Simulation summary

α-Al₂O₃, Sn(Al), charge +1, atom: Al with 6 O at 1.83 to 2.04 Å, 2.8 Å from the defect; r2SCAN ΔSCF (remark: such values missed their lab check, which had only other elements); binding-energy shift of the Al 2p photoemission peak from its position in the defect-free material 0.61 eV; initial-state component of the aluminum 2p XPS chemical shift, referenced to the defect-free host 0.63 eV; final-state contribution to the Al 2p core-level shift relative to the perfect crystal -0.02 eV
wurtzite AlN (P6₃mc), Alᵢ, charge +3, atom: Al with 5 N at 1.82 to 2.15 Å and 5 Al at 2.39 to 2.50 Å, part of the defect; PBEsol ΔSCF on r2SCAN geometries (remark: such values missed their lab check, which had only other elements); binding-energy shift of the Al 2p photoemission peak from its position in the defect-free material 2.73 eV